Simulation summary

We ran RPBE on r²SCAN geometries on Zn impurity in W$_{2}$C (P-31m) (chemical potentials bounded by the elemental phases or spontaneous vacancy formation, competing compounds not considered) (remark: the same calculation in r2SCAN missed its lab check) and found that its equilibrium activation energy for diffusion by the W vacancy mechanism, relative to its most stable site (W-rich limit) is 4.08 eV and its activation energy for W-vacancy-mediated diffusion at equilibrium under C-rich conditions, referenced to the most stable site is 4.02 eV. We ran PBEsol on r²SCAN geometries on Sc impurity in WC (P-6m2) (chemical potentials bounded by the elemental phases or spontaneous vacancy formation, competing compounds not considered) (remark: the same calculation in r2SCAN missed its lab check; may not be converged with the cell's size; this route is in doubt) and found that its equilibrium activation energy for diffusion by the W vacancy mechanism, relative to its most stable site (W-rich limit) is 10.05 eV and its activation energy for W-vacancy-mediated diffusion at equilibrium under C-rich conditions, referenced to the most stable site is 9.55 eV.